{"formula": "AlTiTaO6", "sg": "P42nm", "xc": "r2SCAN", "E(VB) − E(VB−1) [eV]": 0.31}
{"formula": "Cs3La2YTe6", "sg": "C2/m", "xc": "r²SCAN+rVV10", "E(VB) − E(VB−1) [eV]": 0.00}
{"formula": "CsF5SbTl", "sg": "Cmcm", "xc": "r2SCAN", "E(VB) − E(VB−1) [eV]": 0.00}
{"formula": "TeZn", "sg": "P42/mnm", "xc": "r²SCAN+rVV10", "E(VB) − E(VB−1) [eV]": 0.00}
{"formula": "ordered Na0.5Li1.5ThSe3", "sg": "C2/m", "xc": "r2SCAN", "E(VB) − E(VB−1) [eV]": 0.39}
{"formula": "CuAu-ordered Ga2SbAs", "sg": "P-4m2", "xc": "r²SCAN+rVV10", "E(VB) − E(VB−1) [eV]": 0.00}
{"formula": "ErRb3Se6Y2", "sg": "C2/m", "xc": "r²SCAN+rVV10", "E(VB) − E(VB−1) [eV]": 0.00}
{"formula": "H2Se2TeTh2", "sg": "R-3m", "xc": "r²SCAN+rVV10", "E(VB) − E(VB−1) [eV]": 0.02}